Computed values

We ran rev-vdW-DF2//r²SCAN+rVV10 on the reaction N-H* + AlMe2Cl → N-AlMeCl* + CH4 (first ligand exchange) on beta-Si3N4 (0001) surface, 6.0 NH2/nm² + 6.0 NH/nm² (1.50 nm² supercell) (remark: not checked against measurements) and found that its adsorption energy before reaction (negative if bound) is -1.60 eV, its reaction energy (from the separated reactants to the separated products) is -1.31 eV, its reaction energy (from the separated reactants to the separated products, at the best site found) is -1.98 eV, its reaction energy (from the separated reactants to the adsorbed products, before desorption) is -1.44 eV and its desorption energy of the gaseous product is 0.13 eV.
When polar orthorhombic (Pca21) Hf0.5Zr0.5O2 with Se on 3.12% of the anion sites (stress-free, one quasi-random Hf16Zr16O62Se2 cell) is calculated with r²SCAN+rVV10 (remark: not checked against measurements), the mean optical permittivity is 5.21.
When the aqueous Si(NH2)2(OH)-OSiH3 + HF reaction (Si–O cleavage, silicon oxynitride cluster model) (3 additional explicit water molecules, 1 M etchant, associative mechanism) is calculated with ωB97M-V/SMD//B3LYP-D4 (remark: this method missed its lab check; the change with temperature is unreliable; probably overstates the barrier, as another protonated group would leave first), the Gibbs energy barrier at 80 °C (largest rise from the reactants or any minimum reached first) is 75.0 kJ/mol and the log10 of the Eyring rate per bond in s⁻¹ (80 °C, 1 mol/L of etchant) is 1.8.
We ran r2SCAN meta-GGA on the H_{i}–N_{O} complex in alpha-aluminum oxide (net charge 0 e) (remark: such values missed their lab check, which had only other elements) and found that its initial-state Al 2p binding-energy shift from the perfect crystal (one atom 1.9 Å from the defect's centre, the lower in value of 2 sorts there) is -0.21 eV, its initial-state Al 2p binding-energy shift from the perfect crystal (one atom 1.9 Å from the defect's centre, the higher in value of 2 sorts there) is -0.03 eV, its initial-state Al 2p binding-energy shift from the perfect crystal (one atom 2.0 Å from the defect's centre) is -0.33 eV, its initial-state Al 2p binding-energy shift from the perfect crystal (one atom 2.3 Å from the defect's centre) is -0.09 eV and its initial-state Al 2p binding-energy shift from the perfect crystal (mean over 2 atoms 2.9 Å from the defect's centre) is 0.04 eV.
We ran r²SCAN ΔSCF on a W atom (bonded to 13 W at 2.68 to 3.38 Å; 1.6 Å into the electrode from the electrode's outer plane that the polarization points away from) in a stack of orthorhombic Hf0.5Zr0.5O2 between W(001) electrodes with 6.0 more O per nm² (remark: atoms' shifts narrowly missed their lab check; one small model of the interface; the stack has a lower, rebuilt form) and found that its core-level W 4f7/2 binding energy (from the Fermi level, calibrated to one measured line) is 30.87 eV and its core-level W 4f binding-energy shift (relative to the mean line inside the electrode) is -0.11 eV.
We ran r²SCAN+rVV10 on HfO2:(Y,F) in the polar Pca2₁ phase, 6.25% cation-site Y and 3.12% anion-site F (fully relaxed, one Hf30Y2O62F2 SQS, uniform shift-across (SA) switching path through Pbcm, O passing through the cation planes) (remark: this method missed its lab check; real films switch at far lower fields) and found that its intrinsic coercive field from the path's steepest slope (forward) is 17.1 MV/cm and its intrinsic coercive field from the path's steepest slope (backward) is 17.1 MV/cm.
When the formation of the Mo(OH)⁺/O⁻ ion pair in electron collisions with free MoO(OH) molecules is calculated with CCSD(T)//ωB97X-D3(BJ) (remark: not checked against measurements; some of this molecule's thresholds have a large triples correction), the thermochemical threshold energy at 0 K is 12.97 eV.
When L12 ZrIr3 is calculated with r2SCAN meta-GGA (remark: not checked against measurements), the share of the projected density of states at the Fermi level (Zr s orbitals) is 6 %, the share of the projected density of states at the Fermi level (Zr p orbitals) is 1 %, the share of the projected density of states at the Fermi level (Zr d orbitals) is 11 %, the share of the projected density of states at the Fermi level (Ir s orbitals) is 3 %, the share of the projected density of states at the Fermi level (Ir p orbitals) is 5 % and the share of the projected density of states at the Fermi level (Ir d orbitals) is 74 %.
When one impact of a neutral 25 eV He atom on adsorbate-free W(100) (incident along the normal, on a line that passes 0.35 Å from W 1.5 Å below the top and 1.87 Å from W 3.1 Å below the top, slab at 0 K, depths below the host's highest atom, negative above it) is calculated with r²SCAN molecular dynamics (remark: one trajectory, not a mean), the depth of the projectile (at 0.4 fs) is -2.77 Å, the depth of the projectile (at 2.3 fs) is -2.12 Å, the depth of the projectile (at 4.1 fs) is -1.47 Å, the depth of the projectile (at 6.1 fs) is -0.82 Å, the depth of the projectile (at 8.1 fs) is -0.18 Å and the depth of the projectile (at 10.2 fs) is 0.46 Å.
When the reaction OH(surface) + 1/2 F2(g) → F(surface) + 1/2 O2(g) + 1/2 H2(g) on amorphous HfO2 with 6.7 F per nm² put in place of OH, relative to a starting surface with 6.7 OH per nm² (1.20 nm² supercell) is calculated with rev-vdW-DF2//r²SCAN+rVV10 (remark: not checked against measurements; a rebuilt layer, which a real surface needn't reach; one patch of a glass that a learned potential made), the mean reaction energy (from zero up to this coverage) is -0.64 eV.
We ran harmonic transition-state theory on optB88-vdW//rev-vdW-DF2 on the reaction Ta(N(CH3)2)5* + H* → Ta(N(CH3)2)4* + HN(CH3)2* on Al-terminated Al3Ta(110) (remark: the same calculation in rev-vdW-DF2 missed its lab check on barriers; the saddle is only one stage's, and another may be higher; a lower minimum lies just before the saddle; DFT didn't follow the whole path) and found that its log10 of the forward rate constant in s⁻¹ (200 °C, per site at unit coverages) is 3.1, its log10 of the forward rate constant in s⁻¹ (300 °C, per site at unit coverages) is 4.7 and its log10 of the forward rate constant in s⁻¹ (400 °C, per site at unit coverages) is 5.9.
We ran CCSD(T)//ωB97X-D3(BJ) on H2S2 → HSS + H (gas phase) (parent molecule: disulfane) (remark: not checked against measurements) and found that its bond dissociation energy at 0 K is 3.10 eV.